First-principles data

a-GaZnO (Ga:Zn = 1:2), O atom (bonded to 4 Zn; 2.69 Å from the defect) at an O vacancy with one H 2.6 Å away (charge -1; as H on metal; the missing O was bonded to 4 Zn; the metals nearest to the vacant site are Zn at 1.5 Å, Zn at 1.6 Å, Zn at 1.8 Å, Zn at 2.1 Å and Zn at 3.5 Å)
functional: LAK on r2SCAN geometries
remark: such values missed their lab check; a learned potential made the glass; metals trap two of the electrons, and in HSE06 such forms are almost never as stable as charge +1
¹⁷O NMR quadrupolar coupling parameter C_Q: -2.87 MHz

zirconium nitride (ZrN) (Fm-3m), randomly distributed substitutional Ru on Zr sites, 6% of Zr sites, equivalent to 2.9 per 100 total lattice sites
functional: PBEsol
typical nearest-neighbor distance d(Ru–Ru): 4.91 angstrom
typical separation of Ru from its nearest Zr neighbour: 3.08 angstrom
typical separation of Ru from its nearest N neighbour: 2.20 angstrom
typical nearest-neighbor distance d(Zr–Zr): 3.17 angstrom
typical separation of Zr from its nearest N neighbour: 2.25 angstrom
typical nearest-neighbor distance d(N–N): 3.17 angstrom

wurtzite AlN (P63mc), Ti on Al's site next to Zn on Al's site, charge -1, spin 1/2, about Cs symmetry, nucleus: Ti with 4 N at 1.90 to 2.10 Å, part of the defect and with the most spin
functional: r2SCAN on HSE06 geometries
remark: not checked against measurements
nuclear quadrupole coupling constant CQ of ⁴⁷Ti: 25.3 MHz

aqueous cleavage of the Ge-H bond of GeH2(GeH3)-H (a cluster model of germanium) by acid hydrolysis with H3O⁺, direct reaction in 1 M etchant without forming an adduct, 3 extra explicit solvent waters
functional: ωB97M-V/SMD//B3LYP-D4
remark: this method missed its lab check; ωB97M-V's barriers for Ge and SiGe are far above those from measured etch rates
gas-phase electronic contribution to the activation free energy at 25 °C: 78.4 kJ/mol
implicit solvation contribution to the free energy barrier at 25 °C: 11.1 kJ/mol
ZPE correction to the activation free energy at 25 °C: 2.9 kJ/mol
thermal enthalpy component of the free energy barrier at 25 °C: -1.6 kJ/mol
entropic contribution (−TΔS‡) to the Gibbs free energy of activation at 25 °C: 53.3 kJ/mol

monoclinic (P21/c) HfO2 where Al and Gd occupy 6.25% and 6.25% of the cation sites and compensating vacancies occupy 3.12% of the O sites, cell and ions relaxed to zero stress, single Hf28Al2Gd2O62 SQS cell
functional: PBEsol
remark: not checked against measurements
pseudocubic short-axis length: 5.124 angstrom
pseudocubic lattice parameter bpc, with apc ≤ bpc ≤ cpc: 5.140 angstrom
longest edge of the pseudocubic cell: 5.320 angstrom

an O dangling bond (backed by one Si) with added H near the interface of amorphous SiO2 on monolayer MoS2, 0.8 Å into the amorphous SiO2 from interface 2
functional: r2SCAN+rVV10
remark: one site in one model; shallow levels aren't counted; a lower structure may be missing
energetically favored charge state across the whole bandgap of monolayer (ML) MoS2: 0.00 e

rhombohedral lanthanum aluminate, substitutional Ni on the Al site, overall spin moment 1 μB when the defect charge is 0, 2 μB when it is -1
functional: DD-r2SCAN
configuration coordinate displacement ΔQ for the 0/-1 transition: 2.07 amu^½ Å
largest atomic displacement between the 0 and -1 charge states: 0.13 angstrom

VN (P-6m2), Y migration by the vacancy mechanism, on V's site, paired with a vacancy of V
functional: r2SCAN
remark: not checked against measurements; a structure wasn't relaxed in its final electronic state
solute–vacancy binding energy (positive = attractive): 1.33 eV

a-SiO2 (4.1 OH/nm²), band of the C-H stretch of CH3 bonded to C (one mode per cell) at the reacting site before the step (O)2Hf(NEtMe)2* + H2O → (O)2Hf(NEtMe)(OH)* + HNEtMe (earlier: Hf(NEtMe)4 binds at O-H and loses NEtMe as HNEtMe, then the grafted group loses NEtMe as HNEtMe to another O-H), lateral cell size 1.5 nm²
functional: rev-vdW-DF2
remark: such values missed their lab check in r2SCAN+rVV10; one small patch, and a learned potential made the glass
harmonic frequency: 2994 cm⁻¹

m-zirconia, substitutional Ge on the Zr site adjacent to substitutional Ga on the Zr site, most stable configuration of each charge state
functional: DD-r2SCAN
remark: its two charges lie on unlike sites or axes; not checked against measurements
(-/3-) level relative to the valence band maximum: 4.47 eV
∂(ε(-1/-3) − E_VBM)/∂P: 44 meV/GPa
pressure dependence of the (-1/-3) level depth below EC, d(EC − ET)/dP: -42 meV/GPa

Rh(hfac)(CO)2 adsorbed on Rh(211) precovered with 1.1 hfac per nm², 1.78 nm² cell, hfac: hexafluoroacetylacetonate
functional: r2SCAN+rVV10//rev-vdW-DF2
remark: the same calculation in rev-vdW-DF2 missed its lab check on clean surfaces; the slab's lower magnetic state isn't used; it binds differently on the clean surface
change in adsorption energy relative to the clean surface (positive = weaker binding): 0.33 eV

HfSiO4 (amorphous), reaction Si-O + CH3OH → Si-OCH3 + H-O of one molecule with one Si-O bond, at one 1.62 Å bond picked for a low transition state, with the attacked Si bonded to 4 O, and the leaving O to 1 Si and 2 Hf at angles of 93° and 171° to the bond, with the molecule beside it, before it reacts
functional: r2SCAN+rVV10
remark: a learned potential made the glass; other bonds change too
partial charge of the attacked silicon from Bader analysis: 3.25 e
q_Bader(leaving O): -1.50 e
net atomic charge of the molecule's O from Bader analysis: -1.25 e
Bader charge on the transferred H atom: 0.66 e

ruthenium (Ru) (P6_3/mmc), randomly distributed substitutional Mg on Ru sites, 3.1 defects per 100 lattice sites
functional: PBEsol
density of states at the Fermi level: 0.82 states/(eV atom)

rutile tin dioxide (P4_2/mnm), substitutional Be on the Sn site, q = -2, Be relaxed off-site, no electron–phonon scattering, defect density 1e20 cm⁻³, isotropic average
functional: PBEsol (partly with r2SCAN force constants) + T-matrix and Boltzmann transport
remark: the same calculation in r2SCAN missed its lab check on dopants that give free carriers; the defect's scattering is probably a little low
phonon thermal conductivity kph at 300 K for a Casimir length of 20 nm: 7.99 W/(m K)
phonon thermal conductivity kph at 300 K for a Casimir length of 100 nm: 12.3 W/(m K)
phonon thermal conductivity kph at 300 K for a Casimir length of 1000 nm: 17.3 W/(m K)

sublimation 1/3 Cu3(C4H2F3N2)3(s) → CuC4F3H2N2(g) (C4H2F3N2 has SMILES FC(F)(F)c1cc[n-]n1), molecular solid crystallizing in P21/c, primitive cell containing 8 formula units
functional: r2SCAN-D4//rev-vdW-DF2
remark: the same calculation in rev-vdW-DF2 missed its lab check on differences between like compounds
sublimation energy at 0 K without ZPE: 342.4 kJ/mol
latent heat of sublimation at 298 K, estimated by subtracting 2RT from the static energy: 337.4 kJ/mol

wet-etch step in which H3PO4 in water breaks the Si-O bond of the SiO2 cluster model Si(OH)2F-OSi(OH)3, 1 extra explicit H2O, 1 M etchant, associative mechanism
functional: ωB97M-V/SMD//B3LYP-D4
remark: this method missed its lab check
effective activation Gibbs energy at 25 °C (maximum rise above the lowest preceding minimum, reactants included): 51.0 kJ/mol
base-10 logarithm of the per-bond Eyring rate in s⁻¹ at 25 °C and an etchant concentration of 1 mol L⁻¹: 3.9
base-10 logarithm of the second-order rate constant per bond in L/(mol·s) from the Eyring equation at 25 °C and infinite dilution: 3.9